DFT results

monoclinic Ag₈Y₃ in C2/m by r2SCAN -> reflectivity at 450 nm 49 %, reflectivity at 550 nm 55 %, reflectivity at 633 nm 57 %, reflectivity at 650 nm 58 %
Zr3GaO in Cmcm by r2SCAN -> absolute value of the nuclear quadrupole coupling constant of oxygen 1.10 MHz, highest-frequency O NQR line 0.324 MHz
orthorhombic C₅H₉LuN₂O₈ in C222₁ by r²SCAN+rVV10 -> number of electrons in occupied 2p states per N atom 4.1, band center ε_2p − E_VBM of occupied N states -5.22 eV, number of electrons in occupied 1s states per H atom 0.7, band center ε_1s − E_VBM of occupied H states -5.97 eV, number of electrons in occupied 5d states per Lu atom 1.2, band center ε_5d − E_VBM of occupied Lu states -4.08 eV
trigonal Ti₁₀Sb₆P in P3̄1m by r2SCAN -> Im ε_inter at ħω = 3 eV 12, Im ε_inter at ħω = 5 eV 12
MgRuZn6 in C2/m by r2SCAN -> N(EF) 0.27 per eV per atom
rhombohedral YCaAsSe in R3m by r²SCAN+rVV10 -> Vzz at the Ca nucleus 0.00 ×10²¹ V/m², Vzz at the Y nucleus 0.87 ×10²¹ V/m², EFG asymmetry parameter η at the Y site 0.00, Vzz at the As nucleus 1.59 ×10²¹ V/m², EFG asymmetry parameter η at the As site 0.00, absolute value of the nuclear quadrupole coupling constant of arsenic 11.9 MHz
Sc2MnInC in P4/mmm by r2SCAN -> Im ε_inter at ħω = 0.5 eV 9.6, Im ε_inter at ħω = 0.75 eV 27, Im ε_inter at ħω = 1 eV 19, Im ε_inter at ħω = 1.25 eV 14, Im ε_inter at ħω = 1.5 eV 14, Im ε_inter at ħω = 2 eV 18
rhombohedral AcCmN₂ in R3̄m by r2SCAN -> ratio of absorption cross-section to particle volume for a small sphere suspended in water at wavelengths of 400 to 700 nm 11 μm²/μm³, ratio of absorption cross-section to particle volume for a small sphere suspended in water at wavelengths of 700 to 1350 nm 5.9 μm²/μm³
tetragonal AuNiLa₂N in P4/mmm by r2SCAN -> N(EF) 0.77 per eV per atom
CuFeAlS4 in P4122 by r2SCAN -> formation energy from the elements -0.7 eV/atom
monoclinic IrI₃ in C2/m by r²SCAN+rVV10 -> electron effective mass along a direction 8° from [101] 1.0 m0, electron effective mass along a direction 8° from [101̄] 1.9 m0, b-axis electron effective mass 3.2 m0
orthorhombic InFe₂Sc₈ in Imm2 by r2SCAN -> N(EF) 0.79 per eV per atom
La2Cr2Ge2N in C2/m by r2SCAN -> magnetic moment 0.0 μB per atom
hexagonal WY₆Te₂ in P6̄2m by r²SCAN+rVV10 -> mean Bader basin volume V_Bader of Y 19.8 Å³, mean Bader basin volume V_Bader of W 48.1 Å³, mean Bader basin volume V_Bader of Te 41.2 Å³
monoclinic Np₂AcNa₃Te₆ in C2/m by r²SCAN+rVV10 -> effective DOS Nv (T = 300 K) 1e+19 cm⁻³, VB1–VB2 splitting in the spin channel of the VBM 0.13 eV, separation of the valence-band edges of the two spin channels 0.96 eV
monoclinic Al₃Pt₂Ca₂ in C2/m by r2SCAN -> mean net atomic charge of Ca from Bader analysis 1.38 e, mean net atomic charge of Pt from Bader analysis -3.39 e, mean net atomic charge of Al from Bader analysis 1.34 e
Sc3S2 in R-3m by r2SCAN -> ratio of absorption cross-section to particle volume for a small sphere suspended in water at wavelengths of 400 to 700 nm 33 μm²/μm³, ratio of absorption cross-section to particle volume for a small sphere suspended in water at wavelengths of 700 to 1350 nm 6.9 μm²/μm³
rhombohedral GaPt₆Y₂B in R3̄m by r2SCAN -> worst-axis ρ0λ 36.8 ×10⁻¹⁶ Ω m²
monoclinic YBaF₅ in C2/c by r2SCAN -> effective mass of electrons 3.00 m0
tetragonal AlTh₃C₃ in P4/mmm by r2SCAN -> N(EF) 0.30 per eV per atom
monoclinic AuNiTe₄ in P2/m by r²SCAN+rVV10 -> shortest Ni–Te distance 2.60 Å, shortest Au–Te distance 2.72 Å
NbFeSn2 in I4mm by r2SCAN -> formation energy from the elements 0.0 eV/atom
monoclinic RhPdSe₄ in P2/m by r²SCAN+rVV10 -> number of electrons in occupied 4d states per Pd atom 8.7, centroid of the occupied Pd 4d PDOS (EF = 0) -3.72 eV, number of electrons in occupied 4d states per Rh atom 7.9, centroid of the occupied Rh 4d PDOS (EF = 0) -2.65 eV, number of electrons in occupied 4p states per Se atom 4.2, centroid of the occupied Se 4p PDOS (EF = 0) -3.34 eV
triclinic C₉H₈ClN₉O₆ in P1̄ by r²SCAN+rVV10 -> effective mass of electrons 6.50 m0